Computed values

* La15GdO24 (space group C2), (001) surface, ending in LaO2 over O, from the bulk band edges: HSE06 valence band maximum below the vacuum level 5.12 eV